Crystal & Symmetry & System & Method & Remark & Result \\
\hline
PhSH adsorbed on Si(100)-(2×1), with one H on each dimer atom & - & coverage 0.85 per nm², intact & r2SCAN+rVV10 & not checked against measurements & adsorption energy (negative if bound) -0.39 eV \\
the gas-phase ion-pair formation e⁻ + nPrOH → nPr⁺ (rearranged) + OH⁻ + e⁻ & - & parent molecule: 1-propanol & PBE0-D3(BJ)//ωB97X-D3(BJ) & not checked against measurements & thermochemical threshold energy at 0 K 9.47 eV \\
monoclinic hafnium(IV) oxide & - & N_O-Al_Hf pair, charge +3, at a 3-fold site of O, C1 symmetry, local vibrational mode: the highest of 2, mainly a stretch of O-N & PBEsol at r2SCAN's lattice & its lab check passed, but had no case like this & harmonic wavenumber 1225 cm-1 \\
one Al atom on free-standing pristine monolayer 1H-MoSe2 & - & - & rev-vdW-DF2 on r2SCAN+rVV10 geometries & the same calculation in r2SCAN+rVV10 missed its lab check & binding energy (at its deepest site, against the free atom, positive if bound) 1.26 eV; energy relative to the free atom (at the transition state for passing through) 0.97 eV \\
low quartz (silicon(IV) oxide) & - & Fe_i, charge +2, spin 2, about C1 symmetry, nucleus: O with 2 Si at 1.67 Å and 1 Fe at 2.01 Å, 2.01 Å from the atom with the most spin, mean of 2 alike & PBEsol on HSE06 geometries & - & isotropic ¹⁷O hyperfine coupling a -6.57 MHz; axial ¹⁷O hyperfine coupling b (A∥ = a + 2b) -1.78 MHz; quadrupole coupling eQVzz/h of ¹⁷O -4.16 MHz; net spin on the atom (in its Voronoi cell) 0.077 electrons \\
the reaction CH3CO* → CH3* + CO* on Ir(111) & - & - & r2SCAN+rVV10//rev-vdW-DF2 & the same calculation in rev-vdW-DF2 missed its lab check & activation barrier from the adsorbed reactant 1.39 eV \\
hexagonal lanthanum sesquioxide & - & H_i, in the lowest form on its migration path & r2SCAN & not checked against measurements & relaxation volume (charge -1, Fermi level at the valence band top) 2.7 Å³; relaxation volume (charge -1, Fermi level at the conduction band bottom) 2.4 Å³ \\
cyclo[C(CHCH3)CHCHCHCHCH] adsorbed on Ru(0001) & - & - & rev-vdW-DF2 & - & shortest bond from adsorbate C to surface Ru 2.16 Å; longest C-C bond length within the adsorbate 1.51 Å \\
an extra O atom in amorphous Ta4N5 & - & in one cell, at the most stable site, with nearby atoms Ta 1.96, Ta 2.12, Ta 2.14 Å away & r2SCAN & a most stable site has a host atom moved to another place, and a lower one may have been missed; a learned potential made the glass & Bader charge of O -1.26 e; rough partial volume of O 2.7 Å³; largest displacement of a host atom (one of N) 1.60 Å \\
AlN & P63mc & ordered alloy with Ca on 1 of 8 Al sites, wurtzite structure, neutral Al7CaN8 cell of symmetry Cm, in shear on (10-10) along [-12-10], other stresses relaxed & r2SCAN & the cell distorts with no load, and only one orientation of that was followed & volume change (at 1.4% shear strain) 0.0 %; volume change (at 3.5% shear strain) 0.0 %; volume change (at 7% shear strain) -0.1 %; volume change (at 10.5% shear strain) -0.3 %; volume change (at 14% shear strain) -0.6 %; volume change (at 17.5% shear strain) -1.3 % \\
(Ta, N) co-doped anatase TiO2 (2 Ta_Ti + 2 N_O in 8 f.u.) & - & lowest arrangement found, stress-free, space group P2221 & r2SCAN+rVV10 & not checked against measurements & share of N in the valence band edge 0.62; share of O in the valence band edge 0.26; share of Ti in the valence band edge 0.09; share of Ti in the conduction band edge 0.92; share of Ta in the conduction band edge 0.05 \\
one V atom on a free-standing trigonal-prismatic (1H) MoS2 monolayer missing one S atom from its upper face & - & - & RPBE on r2SCAN+rVV10 geometries & not checked against measurements & barrier to pass through the sheet from where it lands (from above) 3.40 eV; barrier to pass through the sheet from where it lands (from below) 1.98 eV \\
gaseous BH(AsH3) & - & name: (arsine)hydridoboron & B2GP-PLYP-D3(BJ)//ωB97X-D3(BJ) & a ground state's spin is unsure; a species has a lower, rearranged form; the neutral has a lower form & electronic energy of the singlet relative to the triplet 0.04 eV \\
lanthanum-doped zinc blende GaN, 25 at.% on the cation sublattice & - & stress-free, one quasi-random Ga36La12N48 cell & r2SCAN+rVV10 & not checked against measurements & lattice constant a 4.744 Å \\
4H-SiC & P63mc & Cl on C's site next to a vacancy of Si, 4H polytype, charge 0, spin 1/2, on the hexagonal site of C and the quasi-cubic site of Si, about C1 symmetry, nucleus: Si with 4 C at 1.84 to 1.90 Å, 1.84 Å from the atom with the most spin, the higher in isotropic coupling's size of 2 such & HSE06 & the isotropic part lacks core polarization & isotropic ²⁹Si hyperfine coupling a 29.6 MHz; axial ²⁹Si hyperfine coupling b (A∥ = a + 2b) 0.51 MHz \\
rutile (titanium(IV) oxide) & - & H_i, charge 0, spin 1/2, about C1 symmetry, nucleus: Ti with 6 O at 1.90 to 2.01 Å, 3.56 Å from the atom with the most spin & PBEsol on HSE06 geometries & hardly checked against measurements for such a metal; much of the isotropic part may be the PAW potential's error; the orbital term is left out, and may be large & isotropic ⁴⁷Ti hyperfine coupling a -1.39 MHz \\
amorphous In-Ga-Zn-O (In:Ga:Zn = 3:1:2) & - & H atom (of a hydroxyl; nearest O at 0.972 and 2.37 Å; its O has In at 2.32 Å (which has 6 O), In at 2.34 Å (6 O), In at 2.36 Å (6 O)) at interstitial H (charge +1; as a hydroxyl; nearest metals In at 2.6 Å, In at 2.6 Å, In at 2.7 Å, In at 3.1 Å and In at 3.3 Å) & LAK on r2SCAN geometries & such values missed their lab check, which had only other elements; a learned potential made the glass & quadrupole coupling C_Q of ²H 0.289 MHz; field-gradient asymmetry η 0.03 \\
organosilicate glass (SiCOH) with one methyl group to each Si (modelled as Si22C22O33H66) & - & reaction Si-O + HBr → Si-Br + H-O of one molecule with one Si-O bond, at one 1.63 Å bond picked as typical, with the attacked Si bonded to 3 O and 1 C, and the leaving O to 2 Si at an angle of 133° to the bond & r2SCAN+rVV10 & the glass is a bond-switching model & theoretical gap of the cell at Γ (before the molecule comes) 5.89 eV; theoretical gap of the cell at Γ (with the molecule beside it, before it reacts) 5.83 eV; theoretical gap of the cell at Γ (at the transition state) 5.09 eV; theoretical gap of the cell at Γ (in the product) 5.87 eV \\
model native oxide of W: a-WO3, 4.1 OH nm⁻² & - & RuO4 adsorbed, 1.46 nm² cell, gas at 10 Pa & transition-state theory on optB88-vdW//r2SCAN+rVV10 & not checked against measurements; one patch of a glass that a learned potential made & log10 of the equilibrium fractional coverage by the intact molecule, ignoring reactions (250 °C) -5.9 \\
amorphous In-Ga-Zn-O (In:Ga:Zn = 1:4:1) & - & In atom (bonded to 5 O; to 6 O without the defect; 3.71 Å from the defect) at interstitial H (charge -1; as a hydroxyl; nearest metals Ga at 2.4 Å, Ga at 2.5 Å, Ga at 2.9 Å, In at 3.1 Å and Ga at 3.3 Å) & HSE06 on r2SCAN geometries & such values missed their lab check, which had only other elements; a learned potential made the glass; metals trap two of the electrons, and in HSE06 such forms are almost never as stable as charge +1 & quadrupole coupling C_Q of ¹¹⁵In 268 MHz \\
pair of neutral Fe and Tc atoms in vacuum & - & lowest electronic state found, classical scattering by the repulsive part of the potential, by centre-of-mass energy & scalar-relativistic r2SCAN & not checked against measurements & momentum-transfer cross section (at 100 eV) 3.55 Å²; momentum-transfer cross section (at 300 eV) 2.33 Å²; momentum-transfer cross section (at 1000 eV) 1.35 Å²; momentum-transfer cross section (at 3000 eV) 0.722 Å² \\
F at the Rh Σ3 (111)[1-10] symmetric tilt GB (fcc) & - & most stable interstitial site, one solute atom per 0.75 nm² & r2SCAN & this method missed its lab check & segregation energy from a substitutional site in bulk Rh (negative if bound) 1.31 eV \\
CH3CHCH2 on the (0001) surface of cobalt & - & - & rev-vdW-DF2 & - & shortest bond from adsorbate C to surface Co 2.02 Å; longest C-H bond length within the adsorbate 1.13 Å; longest C-C bond length within the adsorbate 1.51 Å \\
hydroxylated β-Ga2O3(010), with 5.8 terminal OH and 5.8 bridging OH per nm² & - & reaction O-H* + AlMe2(OiPr) → O-AlMe(OiPr)* + CH4 (first ligand exchange), 1.37 nm² cell & HSE06-D3(BJ)//r2SCAN+rVV10 & not checked against measurements & adsorption energy before reaction (negative if bound) -2.16 eV; reaction energy (from the separated reactants to the separated products) -3.61 eV; reaction energy (from the separated reactants to the separated products, at the best site found) -3.80 eV; reaction energy (from the separated reactants to the adsorbed products, before desorption) -3.73 eV; desorption energy of the gaseous product 0.12 eV \\
HCl adsorbed on bare GaP(110) & - & coverage 0.80 per nm², intact & HSE06-D3//r2SCAN+rVV10 & the same calculation in r2SCAN+rVV10 missed its lab check; at best metastable, as a reacted form is lower in r2SCAN+rVV10 & adsorption energy (negative if bound) -0.39 eV \\
first transition state in the aqueous cleavage of the Si-N bond of Si(NH2)3-NH2 (a cluster model of silicon nitride) by water (helped by F⁻) & - & 3 further explicit waters, etchant at 1 mol/L, associative path; at this point: Si-O forms & B3LYP-D4/C-PCM & - & Si-N distance (bond to the leaving group) 1.841 Å; magnitude of the imaginary frequency 115 cm-1; Si-O distance (forming bond) 2.698 Å; angle between the forming bond and the bond to the leaving group 73 degrees \\
a-Si:H (10% H, H12Si108 cell) & - & reaction Si-Si + NH3 → Si-NH2 + H-Si of one molecule with one Si-Si bond, at one 2.36 Å bond picked as typical, with the attacked Si bonded to 4 Si, and the leaving Si to 4 Si at angles of 88°, 102° and 111° to the bond & r2SCAN+rVV10 & not checked against measurements; a learned potential made the glass; other bonds change too; some cells of the glass have a lower form & energy of the molecule beside the bond before it reacts (relative to the free gas and the empty glass) 1.30 eV \\
2H-molybdenum(IV) telluride & - & In_Mo & r2SCAN+rVV10 & - & Bader charge of the In atom (defect charge +1) 0.78 e; Bader charge of the In atom (defect charge -2) 0.85 e \\
[Au(NH3)2]⁺(aq) & - & linear, singlet & ωB97M-V/SMD//B3LYP-D4 with no outer waters & - & HOMO energy -9.943 eV; LUMO energy (may be a diffuse state) 1.003 eV; continuum solvation energy -253.9 kJ/mol; dipole moment (about the center of mass) 0.01 D \\
InAs:S (F-43m, N_S = 5.6×10²⁰ cm⁻³, 3.12% of As sites) & - & periodic array of neutral dopants, at the undoped r2SCAN+rVV10 lattice & r2SCAN & not checked against measurements; rough, as the carriers share unlike valleys & mean linear lattice strain if the cell were freed 0.099 %; linear lattice strain per dopant density 1.79 Å³; theoretical change in the band gap from the dopants' lattice strain alone -0.016 eV \\
Th impurity at the coincidence interface of (111)-oriented Ir and (0001)-oriented Ti & - & most stable site, one solute atom per 1.02 nm², matched at 16:13 surface cells, rotated by 13.9°, Ti strained by 2.7% and 2.7% & r2SCAN & an idealized interface, with no sites tried inside the Ti; the interface's composition is only metastable; a lower structure may exist & shortest Th-Ir distance from the solute 2.80 Å; Bader charge of the Th solute 1.72 e; Hirshfeld magnetic moment of the Th solute 0.00 μB; Voronoi volume of the Th solute 16.7 Å³ \\
the first transition state in the aqueous oxidation of the Si-Sn bond of SiH2(OH)-SnH3 (a cluster model of SiGeSn) by HO2⁻ & - & 3 further explicit waters, etchant at 1 mol/L, multistep oxidation; at this point: Si-O forms & ωB97M-V/SMD//B3LYP-D4 & - & Si-Sn Wiberg bond order (bond to the leaving group) 0.93; intrinsic atomic orbital charge on the central Si 0.82 e; intrinsic atomic orbital charge on the leaving Sn 0.45 e; Si-O Wiberg bond order (forming bond) 0.15 \\